compound & space group & method & theoretical band gap [eV] \\
\hline
Tl$_2$ThCl$_6$ & P2$_1$/c & HSE06 hybrid DFT & 5.20 \\
Na$_2$PdH$_4$ & I4/mmm & HSE06 hybrid DFT & 3.47 \\